Computed values

1. Ti6RhCu in I4/mmm: PET-MAD-S 1.6 (machine-learned potential) lowest zone-center optical phonon frequency (negative if imaginary) 90.34 cm-1